compound	symmetry	system	theory	remark	result
Ge2 Mo1 O6	C2/c	(001)-oriented surface, film thickness 5.3 Å	HSE	doubtful: this k-mesh is coarse for a metal	ionization energy 7.14 eV
CaAuSb	P63mc	(10-10) surface, 12.1 Å film	GGA-PBEsol	-	work function 4.02 eV